When amorphous SnO$_{2}$–WO$_{3}$–ZnO (76 mol% SnO$_{2}$, 14 mol% WO$_{3}$, 10 mol% ZnO) is calculated with r²SCAN+rVV10 (remark: a learned potential made the glass), the density is 6.453 g/cm3, the Young's modulus (Y) is 107 GPa, the average cation coordination number is 5.59, the bond length (mean) is 2.030 Å and the per-atom formation energy is -1.80 eV atom⁻¹.
When amorphous In47Hf27Sn19W7 oxide is calculated with r²SCAN+rVV10 (remark: a learned potential made the glass), the density is 7.481 g/cm3, the Young's modulus (Y) is 114 GPa, the average cation coordination number is 5.82, the bond length (mean) is 2.101 Å and the per-atom formation energy is -2.36 eV atom⁻¹.
We ran r²SCAN with HSE06's shift on amorphous Ge$_{22}$As$_{26}$Te$_{52}$ (at.%) (remark: a learned potential made the glass; this method failed a lab check: Tauc gap, between like materials) and found that its computed optical band gap E$_{g}$ from the Tauc plot is 0.661 eV.
We ran r²SCAN with HSE06's shift on amorphous Ge$_{30}$Sb$_{36}$Te$_{34}$ (at.%) (remark: a learned potential made the glass; this method failed a lab check: Tauc gap, between like materials) and found that its computed optical band gap E$_{g}$ from the Tauc plot is 0.325 eV.
When amorphous Si$_{0.35}$Al$_{0.26}$Mg$_{0.23}$B$_{0.16}$O$_{0.67}$N$_{0.59}$ is calculated with DFT-r2SCAN (remark: a learned potential made the glass), the ε(0) is 8.14.
When amorphous HfO$_{2}$-ZrO$_{2}$-SiO$_{2}$ (molar ratio 78:12:10) is calculated with DFT-r2SCAN (remark: a learned potential made the glass), the ε(0) is 17.8.
We ran r²SCAN with HSE06's shift on amorphous Y$_{2}$O$_{3}$–HfO$_{2}$–ZrO$_{2}$ (41.8 mol% Y$_{2}$O$_{3}$, 35.5 mol% HfO$_{2}$, 22.7 mol% ZrO$_{2}$) (remark: a learned potential made the glass) and found that its computed optical band gap E$_{g}$ from the Tauc plot is 5.35 eV and its RI at 633 nm is 2.041.
We ran r²SCAN with HSE06's shift on amorphous Zr66Sc22Al6Nb6 oxide (remark: a learned potential made the glass) and found that its computed optical band gap E$_{g}$ from the Tauc plot is 4.77 eV and its RI at 633 nm is 2.167.